First-principles data

When MoVS4 (space group P-6m2) is calculated with PBE+D3(BJ), the density of states within about 0.2 eV of the Fermi level is 0.299 states/eV per atom, the spin polarisation near the Fermi level is -37.92 % and the largest spin moment on one atom is 0.682 μB.
We ran MEAM (force field) on rock-salt TiN (space group Fm-3m) (+0.75% biaxial strain in the (001) plane) and found that its energy relative to the unstrained cell is 2.288 meV/atom and its mean in-plane stress, positive in tension is 5.044 GPa.